Simulation summary

DD-RSH-CAM gives substitutional sulfur on the oxygen site (S<sub>O</sub>) in orthorhombic V<sub>2</sub>O<sub>5</sub> (space group Pnma, No. 62) (site 4c at 0.29 0.25 0.88) (remark: further charges may be stable) a transition level above valence band (+4/0) of 3.02 eV and a transition level below conduction band (+4/0) of 1.90 eV. DFT (r2SCAN) predicts that a disordered solid solution of Ca<sub>1.75</sub>Y<sub>0.25</sub>Ru<sub>2</sub>O<sub>7</sub> (space group Fd-3m, No. 227) has a mixing energy of -13.0 meV/atom, an interaction parameter of -0.654 eV per shared site, a net spin moment of 0.00 μB/atom, a density of 5.10 g/cm³ and a volume above Vegard's law of 0.0 %.